DFT-PBEsol run on ScTi3In3 [P63/m], (0001) surface, 9.4 Å film finished: WF = 4.2 eV
DFT-r2SCAN run on Pt2Ni8Ga (110) surface [C2/m], 6.9 Å thick film finished: WF = 4.7 eV
DFT-r2SCAN run on BaIrSnGe (100) surface [P4/nmm], 10.5 Å thick film finished: WF = 2.8 eV
DFT-PBEsol run on NiCu3Al (11-20) surface [R3m], 6.5 Å thick film finished: WF = 4.5 eV
DFT (LDA) run on In2GaV3C3Ge3, sheet (remark: doubtful) finished: WF = 4.3 eV
mTASK run on Sc3Pt2Ga3 [P-62m], (10-10) surface, 18.3 Å film finished: WF = 2.9 eV
N12 run on ThPtIn (10-10) surface [P-62m], 19.5 Å thick film finished: WF = 2.8 eV
vdW-DF3-opt2 run on RhNi4Al5 (110) surface [P4/mmm], 8.2 Å thick film finished: WF = 5.0 eV